Calculated properties

HSE06 ΔSCF on r2SCAN geometries predicts that a vacancy of Sn next to interstitial H in rutile SnO2 in P42/mnm (charge -3, atom: O with 1 H at 0.99 Å and 2 Sn at 2.05 to 2.09 Å, 1.0 Å from the defect) (remark: such values missed their lab check) has a core-level O 1s binding-energy shift (relative to the perfect crystal) of 0.14 eV.